Calculated properties

| crystal | symmetry | case | theory | remark | result |
|---|---|---|---|---|---|
| AuTlI₄ | P2₁/c, #14 | - | HSEsol | - | calculated smallest direct gap 0.701 eV |
| Lu₂TaNbO₈ | P2, #3 | - | MACE-MPA-0 (machine-learned potential) | - | shear modulus (Hill average) 52.48 GPa; Young's modulus (Hill average) 137.5 GPa; highest zone-centre vibration of the computed cell 779.2 cm⁻¹; Poisson's ratio (Hill average) 0.310; longitudinal speed of sound in a polycrystal 4.818 km/s; transverse speed of sound in a polycrystal 2.527 km/s |
| Hf (hafnium) | - | thin film exposing the (10-10) face, thickness ≈ 11 Å, Zr substituted for the outermost Hf | r²SCAN+rVV10 | - | density of states within about 0.2 eV of the Fermi level 1.258 states/eV per atom |
| Ga₃AlAs₄ | Amm2, #38 | arsenic-site germanium (next to 4 Ga), 6.25% Ge substitution | DFT (PBEsol) | - | lattice constant a 3.998 Å; lattice constant b 8.066 Å; lattice constant c 11.43 Å; mean distance from the doped site to its 4 nearest neighbours 2.448 Å; change in volume per atom 0.136 % |
| Ga13C2 | R-3m | - | PBE+D3 | doubtful | density of states within about 0.4 eV of the Fermi level 0.245 states/eV per atom |
| TiCoNiSi₂ | I-4m2, #119 | (100) face, thickness t = 7.1 Å | DFT (PBE) | - | work function 4.44 eV |
| TiMoN2 | P-6m2 | - | DFT (PBEsol) | - | elastic constant C13 146.1 GPa; elastic constant C33 762.8 GPa; elastic constant C44 222.2 GPa |
| NbMoS₂Se₂ | P3m1, #156 | neutral oxygen interstitial, (0001)-oriented, in-plane biaxial strain of -0.8%, supercell size 24 atoms | GFN1-xTB (tight binding) | - | density of states within about 0.4 eV of the Fermi level 0.382 states/eV per atom |
| InGaAl₄As₆ | P2, #3 | arsenic-site tin (next to 4 Al), 1 in every 12 substituted | PBE0 | - | calculated widest gap near the Fermi level 0.841 eV; calculated gap between filled and empty levels 0.000 eV; net spin moment of the cell 1 μB; largest spin moment on one atom 0.346 μB |
| Ga₄AlPAs₄ | Imm2, #44 | - | MACE-MPA-0 (machine-learned potential) | - | formation energy -0.40 eV per atom |
| TaNbCo4 | F-43m | Hf substituting for Ta, 1 in 4 | MACE-MPA-0 (machine-learned potential) | - | substitution energy -0.36 eV |
| SnGe3 | Pmn21 | Al substituting for Sn (site 1 of 2), 1 in 8 | DFT-LDA | - | substitution energy -0.02 eV |